Calculated properties

MgHgS2 (R3m) was studied in r²SCAN, where its largest squared electromechanical coupling factor for thickness-shear vibration equals 6.7 %, its largest effective e_31 of a substrate-clamped film equals 0.59 C/m² and its maximum harvesting FOM (e_31,f)²/(ε_0ε_r) equals 3.0 GPa. SmMnO3 (Pnma) (at 600 K) was studied in r²SCAN+U, where its phononic part of the thermal conductivity equals 3.4 W/m-K, its k_L (no isotope scattering) equals 3.4 W/m-K, its lattice thermal conductivity of a polycrystal with 100 nm grains equals 2.8 W/m-K, its phonon thermal diffusivity equals 1.0 mm²/s, its C_V equals 3.30 MJ/(m³ K) and its specific-heat-weighted anharmonic phonon linewidth in percent of frequency equals 4.0. Within r²SCAN, MgZnSeS (No. 156) is found to have a max. longitudinal piezo coefficient e of 0.36 C/m², an effective d_33 along the optimum direction of 5.6 pC/N, a highest piezoelectric d constant for shear deformation of 8.9 pC/N, a hydrostatic piezoelectric strain coefficient (magnitude) of 0.1 pC/N, an effective g_33 along the optimum direction of 75.2 mV m/N and a largest electromechanical coupling k_t² of 1.7 %. Within r²SCAN, Sc2RuAg (No. 123) is found to have a bulk resistivity at room temperature of 12 μΩ·cm. Within r²SCAN + SOC, p-type conduction in dzharkenite (FeSe2) (remark: The undoped crystal's own electrons and holes change the coefficient by 10 μV/K or more up to 10¹⁸ per cm³ at 300 K, up to 10²⁰ at 600 K and up to 10²¹ at 900 K, and the second set's often at heavier doping and lower temperature too. Those values, of which some even have their sign reversed, hang on the gap, and on giving electrons and holes the same relaxation time. r2SCAN usually makes a gap too narrow. HSE06 gives these bands a gap of 1.55 eV; The holes are so heavy that they may hop rather than move in bands, which the calculation assumes) is found to have a S at carrier concentration 1e+18 cm⁻³ and T = 600 K of -301 μV/K, a S at carrier concentration 1e+19 cm⁻³ and T = 600 K of -196 μV/K, a S at carrier concentration 1e+20 cm⁻³ and T = 600 K of 472 μV/K and a S at carrier concentration 1e+21 cm⁻³ and T = 600 K of 333 μV/K. Within r²SCAN + SOC, defect chalcopyrite ZnGa2Te4 is found to have a S (undoped, 600 K) of -140 μV/K and a S (undoped, 900 K) of -121 μV/K. Within r²SCAN+rVV10, ZnAs2O4 (No. 14) is found to have a per-axis rms displacement of Zn atoms from equilibrium at 298 K of 0.112 Å, a per-axis rms displacement of As atoms from equilibrium at 298 K of 0.103 Å and a per-axis rms displacement of O atoms from equilibrium at 298 K of 0.122 Å. Within HSE06 + SOC, p-type conduction in Sr3Al2Sn2 (No. 71) is found to have a S at carrier concentration 1e+18 cm⁻³ and T = 300 K of -2 μV/K, a S at carrier concentration 1e+19 cm⁻³ and T = 300 K of -2 μV/K, a S at carrier concentration 1e+20 cm⁻³ and T = 300 K of -2 μV/K and a S at carrier concentration 1e+21 cm⁻³ and T = 300 K of -6 μV/K.